DFT results

[r²SCAN+rVV10] H in place of O at the 180° domain wall on (100) in polar orthorhombic (Pca21) Hf0.5Zr0.5O2, with the tetragonal pattern reversed and the polar layers in register, cations ordered in planes that alternate along c, charge +1, defect at (0.25, 0.75, 0.25) of the non-polar parent's cell, 3-fold O site, one defect per 51 Å² of wall: shortest bond of H (at its best place at the wall) = 2.05 Å, Bader charge of H (at its best place at the wall) = -0.63 e, shortest bond of H (in its preferred domain) = 2.08 Å, Bader charge of H (in its preferred domain) = -0.65 e